DFT results

Compound, Space group, System, Functional, Remark, Result
SnAu, P63/mmc, -, PBEsol, -, cell volume per atom 26.9 Å³ per atom
Zr9Co7In14, #225, -, PBE, -, ΔEf -0.32 eV per atom
ordered Ge1.5Si1.5N4, #166, +3.6% [1-100] uniaxial strain, PBEsol, -, a 5.796 angstrom; c lattice constant 13.79 angstrom; crystallographic density Dx 5.262 g/cc; mean nearest-neighbor separation 1.849 angstrom; shortest N nearest-neighbour distance 1.777 angstrom; distance from N to its farthest first-shell neighbor 2.031 angstrom
indium monosulfide (InS), #194, -, PBE+D3(BJ), doubtful, static dielectric constant ε0 9.6
GaTa, #65, "+3% strain along the [010] axis, no transverse cell relaxation", rSCAN, -, calculated bandgap 0.00 eV
CoZnTe2, #156, +1.5% (11-20) biaxial strain, PBE, -, D(E) averaged from about 0.2 eV below to about 0.2 eV above EF 0.579 states/eV per atom; average vF 2.902 10⁵ m/s; near-EF spin polarization -23.83 %; maximum atom-resolved spin moment 1.741 Bohr magnetons; total energy per atom referenced to zero strain 2.753 meV per atom; average in-plane stress (tensile positive) 1.114 GPa
Zn3InGaO6, #160, -3% [0001] uniaxial strain, PET-MAD-S 1.6 (machine-learned potential), -, total energy per atom referenced to zero strain 6.187 meV per atom; σ_uniaxial (tensile > 0) -5.569 GPa
ordered CdS0.5Se0.5, #160, -, PET-OMAD-S (machine-learned potential), -, G_Hill 15.24 GPa; VRH Young's modulus 41.86 GPa; elastic stiffness coefficient c11 80.52 GPa; elastic stiffness coefficient c12 44.21 GPa; elastic stiffness coefficient c13 39.85 GPa; elastic stiffness coefficient c33 86.38 GPa